| Compound | Space group | System | Theory | Remark | Result |
|---|---|---|---|---|---|
| excess Zn atom dissolved in fluorosilicate glass (SiOF) at 7% F | - | charge 0, mean over cells' lowest sites | r2SCAN+rVV10 on r2SCAN geometries | not checked against measurements; the glass is a bond-switching model | insertion energy relative to bulk Zn 1.37 eV; insertion energy relative to an isolated Zn atom -0.31 eV |
| gallium(III) arsenide (GaAs) | No. 216 | Sn on As's site at the coherent twin boundary on (111), a rotation twin, charge -1 | r2SCAN (VASP) | not checked against measurements; uncertain by about 0.005 eV from the potential step across the fault | dopant segregation energy at the site closest to the fault plane, taken from the side of the polar fault with the lower dopant energy, negative values meaning segregation is favored -0.013 eV |
| bare amorphous InGaZnO4 | - | surface Ga atom (bonded to 4 O, and to Cl of the adsorbate; 2.1 Å below the adsorbate-free surface's top heavy atom) beside intact adsorbed TiCl4, coverage 0.86 per nm² | r2SCAN+rVV10 | one small patch, and a learned potential made the glass | minimum Ga–O bond length 1.81 Å; longest Ga-O bond distance 1.94 Å; length of the Ga-Cl bond to the adsorbed species 2.54 Å |
| gaseous CuCl | - | name: copper monochloride | binary-encounter-Bethe (BEB) theory on Hartree-Fock orbitals with an ωB97M-V threshold | not checked against measurements; Hartree-Fock's electronic state may differ from DFT's | total electron-impact ionization cross section Q$_{ion}$(100 eV) 6.70 Å²; total electron-impact ionization cross section Q$_{ion}$(200 eV) 5.76 Å²; total electron-impact ionization cross section Q$_{ion}$(500 eV) 3.77 Å²; total electron-impact ionization cross section Q$_{ion}$(1000 eV) 2.43 Å² |
| clean molybdenum (110) surface | - | reaction CF3COOH → C2OF3* + O* + H* (in which further bonds part too), 1.12 nm² cell | optB88-vdW//r2SCAN+rVV10 | not checked against measurements; other bonds change too | reaction energy with the products still adsorbed and the surface annealed, referenced to the separated reactants -4.71 eV |
| (O$_{2}$)_i in amorphous In–Ga–Zn–O (In:Ga:Zn = 3:2:1) | - | at a site beside a void where it rests at charge 0 as a triplet O2 molecule, with O bonded to In at 2.63 Å, and O bonded to no metal | DD-PBE0 | a learned potential made the glass; not checked against measurements, and a related check on crystals missed; one site in one model | effective Hubbard correlation energy U of the defect 0.89 eV |
| one H2O molecule on free-standing graphene with a six-atom hole (one ring) whose 6 rim atoms each carry one H | - | in its physisorption well | r2SCAN+rVV10 | - | max. atomic displacement (sheet) 0.17 Å; net magnetic moment 0.00 μ_B |
| interstitial O near the interface in model 2 of a-SiO$_{2}$ on a-InGaZnO$_{4}$ | - | 1.1 Å into the amorphous InGaZnO4 from interface 2, bonded to 2 In + 1 Zn at charge +2, bonded to 2 In + 1 Zn at charge -2 | HSE | one site in one model | net magnetic moment (spin only) in charge state -2 0.00 μ_B; closest-neighbor bond length of the O atom, to Zn, charge state -2 1.946 Å; q$_{IAO}$(O), charge state -2 -0.99 e |
| amorphous SiO$_{2}$ with 4.1 OH/nm² | - | reaction O-H* + Hf(MeCp)2Me(OMe) → O-Hf(MeCp)2Me* + MeOH (Hf(MeCp)2Me(OMe) = methoxo(methyl)bis(methylcyclopentadienyl)hafnium) at a full inhibitor layer of acetic acid (bound by AcOH + OH* → C2H3O2* + H2O; 3.4 per nm²), 1.45 nm² cell, gas at 10 Pa | transition-state theory on optB88-vdW//r2SCAN+rVV10 | not checked against measurements; a spectator ligand has slipped on or left its metal; from a constrained structure, not a true saddle; one patch of a glass that a learned potential made; the slab has a lower form; with estimated vibrations | log10 of the site-normalized net reaction rate in s⁻¹ at 150 °C, with competing channels neglected -16.5; log10 of the site-normalized net reaction rate in s⁻¹ at 250 °C, with competing channels neglected -14.3; log10 of the site-normalized net reaction rate in s⁻¹ at 350 °C, with competing channels neglected -12.8 |
| a-HfO$_{2}$ (initially 6.7 OH/nm²) with 6.7 OH/nm² replaced by F | - | removal of one surface atom as HfF4(g), 1.20 nm² cell | rev-vdW-DF2//r2SCAN+rVV10 | not checked against measurements; a rebuilt layer, which a real surface needn't reach; an upper bound; one patch of a glass that a learned potential made | lowest-energy removal cost among the sites examined, any ligands taken off the surface 5.33 eV |
| amorphous hydrogenated silicon carbide (a-SiC:H) containing 42 at.% hydrogen (Si$_{40}$C$_{44}$H$_{60}$ model) | - | one Kr atom, at one cell's bottleneck, in a ring of 9 Si and 9 C atoms, centred 1.42 Å from the nearest atom of the undisturbed glass, closest contact Kr to H 2.16 Å | r2SCAN on r2SCAN+rVV10 geometries | not checked against measurements; the glass is a bond-switching model | percolation barrier for permeation through the glass, measured from the free gas 3.07 eV; E$_{a}$ for diffusion (highest transition state on the easiest route through the glass vs. the most stable site) 3.15 eV |
| O interstitial in amorphous Ga-Zn-O (Ga:Zn = 5:1) | - | at a site where it rests at charge 0 as a peroxide ion, with O bonded to Ga at 1.94 Å, Ga at 2.27 Å, and O bonded to Ga at 1.92 Å, Zn at 2.25 Å, Ga at 2.32 Å | HSE06 (relaxed in HSE06) | a learned potential made the glass; not checked against measurements, and a related check on crystals missed; one site in one model | effective Hubbard correlation energy U of the defect 0.03 eV |
| gas-phase dissociation SiCpMe⁺ → SiMe + Cp⁺ | - | - | ωB97M-V//ωB97X-D3(BJ) | not checked against measurements | D(0 K) 4.26 eV |
| amorphous indium-zinc oxide (1:1 In:Zn) | - | O atom (bonded to 3 In and 1 Zn; 3.79 Å from the defect) at an O vacancy (charge 0; the missing O was bonded to 1 In and 3 Zn; nearest metals Zn at 1.4 Å, Zn at 1.8 Å, Zn at 1.9 Å, In at 2.3 Å and Zn at 3.0 Å) | LAK on r2SCAN geometries | such values missed their lab check; a learned potential made the glass | ¹⁷O C_Q 1.63 MHz |
| clean α-Al$_{2}$O$_{3}$(0001) surface with an adsorbed Pd_6 cluster | - | lowest form found, unreacted with the surface | rev-vdW-DF2 | the same calculation in r2SCAN+rVV10 missed its lab check | cluster binding energy per atom vs. separated adatoms on the surface (positive = bound) 1.03 eV; detachment energy of one atom to an isolated adatom 1.49 eV; energy per atom relative to the bulk metal 1.38 eV; E$_{b}$/n relative to isolated gas-phase atoms (positive = bound) 2.64 eV; E_4 + E_2 − E$_{N}$ (adsorbed clusters, N the total number of atoms) 1.84 eV; E_3 + E_3 − E$_{N}$ (adsorbed clusters, N the total number of atoms) 2.56 eV |
| boron–scandium pair on the aluminum sublattice at the 180-degree (10$\bar{1}$0) domain wall in wurtzite-type AlN | - | the zigzag inversion boundary IDB*, charge 0, defect at (0.333, 0.667, 0) and (-0.667, -0.333, 0) of the non-polar parent's cell, one defect per 93 Å² of wall | PBEsol on r2SCAN+rVV10 geometries | not checked against measurements | trapping energy of the defect at the domain wall, positive if attractive 0.185 eV; absolute value of the defect energy difference between the two domains 0.000 eV |
| H-covered 4H-SiC(0001) | - | loss peak (mostly the Si-H stretch of SiH bonded to three C) in the infrared difference spectrum (after less before, reacting groups only, field normal to the surface, 20 cm-1 line width) of the step SiH3(g) + H* → SiH4(g) (at a surface Si atom), 1.0 nm² cell | r2SCAN+rVV10 | not checked against measurements; the product may have lower forms | I$_{IR}$ lost per cell (one line of equal height) 17 km/mol |
| an O vacancy near the interface of Al2O3 on GaN(0001) | - | 1.7 Å into the amorphous Al2O3 from interface 2, the N face, (000-1), of GaN against Al2O3, at a site bonded to 3 Al | HSE | one site in one model | net magnetic moment (spin only) in charge state +1 1 μ_B; nearest Al–Al spacing across the vacancy for q = +1 3.44 Å; Hirshfeld spin on the main spin-bearing atom, Al, q = +1 0.28 μ_B |
| rutile titania | - | substitutional gallium impurity at the titanium site, charge +1, spin 1, about Cs symmetry | PBEsol on HSE06 geometries | - | net unpaired spin on all gallium atoms combined -0.01 electrons; net unpaired spin on all oxygen atoms combined 2.17 electrons; net unpaired spin on all titanium atoms combined -0.16 electrons |
| Si(100)(2×1) with two F atoms per dimer (one on each Si) | - | etch step (*Si)2(*SiF)SnF + HF(g) → (*Si)2SnF2 + *SiHF (HF breaking the Sn-Si dimer bond; Sn in place of the reacting Si atom), 1.18 nm² cell | rev-vdW-DF2//r2SCAN+rVV10 | r2SCAN+rVV10 missed its lab check on barriers | reaction barrier measured from the adsorbed initial state 1.05 eV; saddle-point energy relative to the separated-reactant asymptote 0.76 eV; back-reaction barrier 1.28 eV |
| F-terminated β-Ga$_{2}$O$_{3}$(010) (11.6 F/nm²) | - | ligand transfer F* + NbCl5 → Cl* + NbFCl4, which hands Cl to a top Ga atom (originally bonded to 3 F and 2 O), 1.37 nm² cell | RPBE//r2SCAN+rVV10 | not checked against measurements; the ligand ends on another atom; the surface is metastable, as it has a lower form | E$_{rxn}$, isolated reactants to isolated products -0.47 eV; desorption energy of the gaseous reaction product -0.83 eV |
| gas-phase dissociative ionization e⁻ + (SiMe2OMe)2O → CH3OSi(CH3)OSi(CH3)2OCH3⁺ (rearranged) + CH3 + 2 e⁻ | - | parent molecule: 1,3-dimethoxytetramethyldisiloxane | r2SCAN-D4//ωB97X-D3(BJ) | not checked against measurements | E$_{th}$ (thermochemical, 0 K) 8.62 eV |
| gas-phase reaction Mo(NtBu)2(NMe2)2 + NH3 → Mo(NtBu)2(NH2)(NMe2) + HNMe2 | - | - | ωB97M(2)//PBE0-D3(BJ) | not checked against measurements | reaction enthalpy at 298 K 18.0 kJ/mol |
| clean SrO-terminated (001) surface of tetragonal SrTiO$_{3}$ | - | etch step *OH + *OH → *O + H2O(g) (H2O forming from OH and a neighbouring OH; once the site has reacted with 2 HBr), 1.21 nm² cell | ωB97M-V//r2SCAN+rVV10 | not checked against measurements; the initial surface may have a lower form | reaction energy to the separated products 1.47 eV |
| the gas-phase dissociative electron attachment e⁻ + EtCpH → EtCp⁻ + H | - | parent molecule: 1-ethylcyclopentadiene | PBE0-D3(BJ)//ωB97X-D3(BJ) | not checked against measurements | E$_{th}$ (thermochemical, 0 K) 1.66 eV |
| acetone adsorbed on bare α-MoO3(010) | - | coverage 0.77 per nm², intact | r2SCAN+rVV10 | - | E$_{ads}$ (negative for stable adsorption) -0.56 eV |
| gas-phase dissociative electron attachment e⁻ + GaMe2Cl → GaMe2 + Cl⁻ | - | - | CCSD(T)//ωB97X-D3(BJ) | not checked against measurements | E$_{th}$ (thermochemical, 0 K) 1.21 eV |
| the gas-phase reaction Rh(dmap)3 + NH3 → Rh(NH2)(dmap)2 + Hdmap | - | dmap: 1-dimethylamino-2-propoxo | ωB97M(2)//PBE0-D3(BJ) | not checked against measurements; the saddle lies below the separated products; the reactants first form a complex; the barrier from the reactants' complex may be much higher | apparent enthalpy barrier of the single step at 298 K, relative to infinitely separated reactants 1.3 kJ/mol |
| reaction H2* → 2 H* on Ru(0001) precovered with 1.3 PhEt per nm² | - | 1.59 nm² cell, PhEt: ethylbenzene | harmonic transition-state theory on RPBE//rev-vdW-DF2 | - | base-10 logarithm of the forward reaction rate constant in s⁻¹ at 200 °C 11.6; base-10 logarithm of the forward reaction rate constant in s⁻¹ at 300 °C 12.0; base-10 logarithm of the forward reaction rate constant in s⁻¹ at 400 °C 12.2; log10 of the reverse rate coefficient in s⁻¹ per surface site at 300 °C, for unit coverages of the reacting species 7.3; log10 of the reactive sticking coefficient at 300 °C, neglecting site blocking by the layer -0.5 |
| magnesia (MgO) | - | substitutional indium impurity at the magnesium site, charge +1, no free-carrier scattering, 1e20 defects/cm³ | r2SCAN + T-matrix and Boltzmann transport | this method missed its lab check on dopants that give free carriers; the defect's scattering is probably a little low | phonon thermal conductivity degradation (T = 300 K) 25 %; 1/κ$_{defective}$ − 1/κ$_{pristine}$ at 300 K 6.1 m K/kW |
| the gas-phase dissociative electron attachment e⁻ + CaI → Ca + I⁻ | - | - | CCSD(T)//ωB97X-D3(BJ) | not checked against measurements | E$_{th}$ (thermochemical, 0 K) -0.27 eV |
| the gas-phase dissociative electron attachment e⁻ + CF3CH2 → CF3⁻ + CH2 | - | parent molecule: 2,2,2-trifluoroethyl radical | PBE0-D3(BJ)//ωB97X-D3(BJ) | not checked against measurements | E$_{th}$ (thermochemical, 0 K) 3.00 eV |